First-principles data

compound	space group	case	observed	functional	remark	result
PbZnSeTe	R3m	neutral tellurium-on-lead antisite, pure-element reservoirs, 28-atom supercell	-	PET-MAD-S 1.6+D3(BJ) (machine-learned potential)	-	defect formation energy 1.6 eV
Co3Cu3Cd2N2	P-4m2	-	-	DFT (r2SCAN)	-	density of states within about 0.4 eV of the Fermi level 0.443 states/eV per atom; spin polarisation near the Fermi level -54.30 %; largest spin moment on one atom 1.247 μB
In2SeS	R3m	isolated sheet, 4-layer slab	-	rVV10	doubtful	ionization potential 5.6 eV
PdPb2	I4/mcm	substitutional silver impurity at the palladium site, substitution level 1/8	-	DFT (PBE)	-	substitution energy 0.6 eV
layered hexagonal scandium nitride(11-20) surface	-	9.2 Å thick	-	LAK	-	electron affinity 2.1 eV
In2SnSiO7(010) surface	Cm	13.3 Å thick	-	DFT (PBEsol)	-	mean distance to the nearest neighbour 1.839 Å; distance between the film's outermost nuclei 12.74 Å; shortest distance between two atoms 1.604 Å
Si3Ge3N8	R-3m	-	-	DFT (PBEsol)	-	mean electronic relative permittivity 6.062
Heusler VMn2Al	Fm-3m	-	a = 5.874 Å (L21, 298 K)	DFT (PBEsol)	doubtful	lattice constant a 5.757 Å; density 6.537 g/cm³; mean distance to the nearest neighbour 2.493 Å; shortest distance between two atoms 2.493 Å
CuPt-ordered Ga2PAs	R3m	-	-	PBEsol+D3(BJ)	doubtful: it includes the strain energy of another functional's geometry	energy of formation -0.3 eV per atom
Sc2InAlN4	Pmm2	neutral Al-on-In antisite, 32-atom cell	-	DFT (r2SCAN)	-	mean outward shift of the defect site's first shell of neighbours -0.123 Å; largest shift of a host atom 0.144 Å
InAl2SbAs2(100) surface	Imm2	10.5 Å thick	-	DFT (PBEsol)	-	surface energy 0.6 J/m²
Ir3Ni2(100) surface	C2/m	11.3 Å thick	-	DFT (PBEsol)	-	mean distance to the nearest neighbour 2.535 Å; distance between the film's outermost nuclei 10.19 Å; shortest distance between two atoms 2.520 Å
MgZnO2(110) surface	P4/mmm	17.0 Å thick	-	PBEsol+D3(BJ)	-	ionization potential 4.4 eV
HfZrSi4	Pmma	-	-	DFT (PBE)	-	energy of formation -0.6 eV per atom
YPb3(111) surface	Pm-3m	14.1 Å thick	-	DFT (PBE)	-	mean distance to the nearest neighbour 3.285 Å; distance between the film's outermost nuclei 11.45 Å; shortest distance between two atoms 3.215 Å
TaNbP2	Cm	Zr substituting for Nb (site 1 of 3), 1 in 9	-	revPBE	-	density of states within about 0.4 eV of the Fermi level 0.258 states/eV per atom
SnSiO4(010) surface	Cmmm	13.0 Å thick	-	DFT (PBE)	-	ionization potential 7.3 eV
Cs3RbBr2I2	R-3m	-	-	DFT (PBEsol)	-	volume 49 Å³ per atom
B3 magnesium oxide	-	-	MgO (rock salt, Fm-3m): band gap 7.7 eV	DFT-LDA	-	calculated band gap 3.7 eV
TiPdSi2	Pmn21	(100) surface, 5.9 Å film	-	PET-MAD-S 1.6 (machine-learned potential)	-	surface energy 1.4 J/m²
Ge9Sn2Si	Cm	-	-	DFT (r2SCAN)	-	energy of formation 0.1 eV per atom
Al2SeS	R3m	neutral aluminum interstitial, calculated in a cell of 28 atoms	-	PBE+D3(BJ)	-	largest shift of a host atom 2.624 Å
InGaScAlO6	R3	-	-	MACE-MPA-0 (machine-learned potential)	-	bulk modulus 185 GPa
TaW2Mo(001) surface	C2/c	6.8 Å thick	-	EAM (force field)	-	surface energy 2.3 J/m²